Calculated properties

formula, space group, system, measured, functional, remark, result
HfGe₃Si₂N₈, C2, -, -, PBEsol, -, crystal density 6.032 g/cc; average nearest-neighbor distance 1.780 Å; lattice parameter along the a axis 9.672 Å; lattice constant b 6.627 Å; c 6.595 Å; β (conventional cell) 132.6 degrees
Fe₂OSe, R-3m, -, -, PBEsol, not the ground state, crystal density 6.972 g/cc; average nearest-neighbor distance 2.216 Å; lattice parameter along the a axis 3.272 Å; c 15.93 Å; mean distance between the selenium site and the 6 closest atoms 2.567 Å
Mg2C2O3Se3, C2, -, -, PBE, -, crystal density 2.887 g/cc; average nearest-neighbor distance 1.610 Å; lattice parameter along the a axis 8.386 Å; lattice constant b 8.096 Å; c 6.060 Å; β (conventional cell) 91.35 degrees
Mg₂TiMnO₆, P4/mmm, -, -, PBE, not the ground state, crystal density 3.818 g/cc; average nearest-neighbor distance 2.006 Å; lattice parameter along the a axis 3.780 Å; c 7.532 Å; mean distance between the magnesium site and the 12 closest atoms 2.671 Å
PdNiSn₂, Pmn2₁, -, -, PBEsol, -, crystal density 9.441 g/cc; average nearest-neighbor distance 2.587 Å; lattice parameter along the a axis 3.873 Å; lattice constant b 6.008 Å; c 6.085 Å; mean distance between the tin site and the 8 closest atoms 2.807 Å
ZnS (zinc(II) sulfide), P6₃/mmc, -, ZnS (phase not stated): density = 4.04 g/cm³, PBEsol, -, crystal density 5.054 g/cc; average nearest-neighbor distance 2.520 Å; lattice parameter along the a axis 3.565 Å; c 5.816 Å; minimum distance from Zn to any other atom 2.520 Å
ordered K₀.₅Li₀.₅NbS₃, R32, -, -, PBEsol, -, crystal density 3.434 g/cc; average nearest-neighbor distance 2.473 Å; lattice parameter along the a axis 6.591 Å; c 16.35 Å; mean distance between the sulfur site and the 2 closest atoms 2.421 Å
Zr2VW3, Cmmm, -, -, PBEsol, -, crystal density 13.00 g/cc; average nearest-neighbor distance 2.683 Å; lattice parameter along the a axis 3.166 Å; lattice constant b 4.629 Å; c 13.68 Å; mean distance between the zirconium site and the 8 closest atoms 2.845 Å
ordered AlP₀.₂₅Sb₀.₇₅, Cmmm, -, -, r2SCAN, -, crystal density 5.146 g/cc; average nearest-neighbor distance 2.788 Å; lattice parameter along the a axis 7.021 Å; lattice constant b 14.24 Å; c 3.253 Å; mean distance between the phosphorus site and the 8 closest atoms 2.619 Å
CsAuC₂N₂, R-3, -, -, r2SCAN, -, crystal density 3.702 g/cc; average nearest-neighbor distance 1.637 Å; lattice parameter along the a axis 8.081 Å; c 27.26 Å; mean distance between the cesium site and the 6 closest atoms 3.195 Å
TaSi, I41md, -, -, PBE, -, crystal density 10.14 g/cc; average nearest-neighbor distance 2.582 Å; lattice parameter along the a axis 3.413 Å; c 11.76 Å; mean distance between the silicon site and the 6 closest atoms 2.603 Å
ordered Rb₀.₅Li₀.₅I₀.₅Br₀.₅, R3m, -, -, PBEsol, -, crystal density 3.830 g/cc; average nearest-neighbor distance 3.054 Å; lattice parameter along the a axis 4.419 Å; c 23.01 Å; mean distance between the iodine site and the 3 closest atoms 2.985 Å
KSc₂AgTe₄, P2/m, -, -, PBEsol, -, crystal density 5.504 g/cc; average nearest-neighbor distance 2.943 Å; lattice parameter along the a axis 7.228 Å; lattice constant b 4.143 Å; c 7.529 Å; β (conventional cell) 91.43 degrees
BaSnO₂, P4mm, -, -, rev-vdW-DF2, -, crystal density 6.470 g/cc; average nearest-neighbor distance 2.354 Å; lattice parameter along the a axis 4.318 Å; c 3.965 Å; mean distance between the barium site and the 4 closest atoms 2.690 Å
ordered In₁.₅Ga₀.₅O₃, R-3, R-3 order with 50% unlike pairs, -, PBE, -, crystal density 6.828 g/cc; average nearest-neighbor distance 2.081 Å; lattice parameter along the a axis 5.446 Å; c 28.98 Å
Rb4CdAsP, R3m, -, -, r2SCAN, -, crystal density 3.173 g/cc; average nearest-neighbor distance 3.039 Å; lattice parameter along the a axis 6.009 Å; c 28.13 Å; average first-shell bond length around the Rb site 3.839 Å
In4B4As3P5, Pmm2, -, -, PBEsol, -, crystal density 4.967 g/cc; average nearest-neighbor distance 2.195 Å; lattice parameter along the a axis 3.605 Å; lattice constant b 3.637 Å; c 22.49 Å; mean distance between the phosphorus site and the 2 closest atoms 2.082 Å
Hf₂ZrO₆, Immm, -, -, PBE, -, crystal density 9.079 g/cc; average nearest-neighbor distance 2.205 Å; lattice parameter along the a axis 3.607 Å; lattice constant b 5.101 Å; c 10.82 Å; mean distance between the zirconium site and the 8 closest atoms 2.215 Å
HfNiSi₄, R-3m, -, -, PBE, -, crystal density 6.169 g/cc; average nearest-neighbor distance 2.396 Å; lattice parameter along the a axis 3.701 Å; c 23.80 Å; mean distance between the hafnium site and the 8 closest atoms 2.757 Å
NbN, Fm-3m, -, "density = 8.47 g/cm³ (δ, cubic, B1 (rock-salt), calculated from X-ray lattice constants), a = 4.375 Å (B1)", PBE, -, crystal density 8.215 g/cc; average nearest-neighbor distance 2.211 Å; lattice parameter along the a axis 4.422 Å; mean distance between the niobium site and the 6 closest atoms 2.211 Å
MgP₂O₆ (magnesium metaphosphate), C2/c, -, MgP2O6 (amorphous): density = 2.43 g/cm³ (melt-quenched glass), PBE, -, crystal density 2.852 g/cc; average nearest-neighbor distance 1.585 Å; lattice parameter along the a axis 9.815 Å; lattice constant b 8.992 Å; c 5.054 Å; β (conventional cell) 107.9 degrees
TaNbC2, Fd-3m, -, -, PBE, -, crystal density 11.02 g/cc; average nearest-neighbor distance 2.234 Å; lattice parameter along the a axis 8.955 Å
TaNbSb2, P1, P1 order with 69% unlike pairs, -, PBEsol, -, crystal density 10.38 g/cc; average nearest-neighbor distance 2.771 Å; lattice parameter along the a axis 6.597 Å; lattice constant b 7.376 Å; c 8.275 Å
PtB (platinum monoboride), P6₃/mmc, -, "density = 17.25 g/cm³ (hexagonal, theoretical density), a = 3.358, c = 4.058 Å (anti-NiAs type, 298 K)", r2SCAN, -, crystal density 15.17 g/cc; average nearest-neighbor distance 1.980 Å; lattice parameter along the a axis 3.907 Å; c 3.409 Å; mean distance between the platinum site and the 3 closest atoms 2.256 Å
SnC₂O₆, C2, -, -, PBEsol, -, crystal density 4.456 g/cc; average nearest-neighbor distance 1.446 Å; lattice parameter along the a axis 8.639 Å; lattice constant b 4.079 Å; c 5.050 Å; β (conventional cell) 91.28 degrees
Cs₅SeCl₃, P-62m, -, -, LDA, -, crystal density 2.925 g/cc; average nearest-neighbor distance 3.275 Å; lattice parameter along the a axis 10.83 Å; c 4.751 Å; average first-shell bond length around the Cs site 3.328 Å
WIr₃O₈, P2/m, -, -, r2SCAN, -, crystal density 11.21 g/cc; average nearest-neighbor distance 1.966 Å; lattice parameter along the a axis 4.583 Å; lattice constant b 3.115 Å; β (conventional cell) 90.80 degrees; mean distance between the iridium site and the 6 closest atoms 2.005 Å
WSe₃ (tungsten triselenide), P4/nmm, -, -, PBEsol, -, crystal density 5.232 g/cc; average nearest-neighbor distance 2.340 Å; lattice parameter along the a axis 6.631 Å; c 6.074 Å; average first-shell bond length around the Se site 2.392 Å
HfSi7C4Ge4, P3m1, -, -, rev-vdW-DF2, -, crystal density 4.891 g/cc; average nearest-neighbor distance 2.140 Å; lattice parameter along the a axis 3.048 Å; c 30.11 Å; mean distance between the hafnium site and the 10 closest atoms 2.952 Å
PbCuOF, P4/nmm, -, -, PBE, -, crystal density 8.792 g/cc; average nearest-neighbor distance 2.342 Å; lattice parameter along the a axis 3.814 Å; c 7.938 Å; mean distance between the lead site and the 4 closest atoms 2.506 Å
HfSSe, P3m1, -, -, PBE+D3(BJ), -, crystal density 7.008 g/cc; average nearest-neighbor distance 2.579 Å; lattice parameter along the a axis 3.656 Å; c 5.928 Å; mean distance between the hafnium site and the 6 closest atoms 2.601 Å
ZnFeO2, P4/mmm, -, -, PBEsol, -, crystal density 6.523 g/cc; average nearest-neighbor distance 2.111 Å; lattice parameter along the a axis 2.985 Å; c 4.378 Å; mean distance between the iron site and the 6 closest atoms 2.137 Å